DFT results

GaAgSeS in Cc was studied in r²SCAN, where its rms displacement along one axis at 0 K (Ag) equals 0.055 Å, its rms displacement along one axis at 0 K (Ga) equals 0.045 Å, its rms displacement along one axis at 0 K (Se) equals 0.045 Å and its rms displacement along one axis at 0 K (S) equals 0.053 Å.
SnAu<sub>4</sub>Sb in F-43m was studied in r²SCAN, where its field gradient Vzz (Au) equals -27.5 ×10²¹ V/m², its field gradient's asymmetry (Au) equals 0.00, its quadrupole coupling size (Au) equals 364 MHz and its highest NQR line (Au) equals 182 MHz.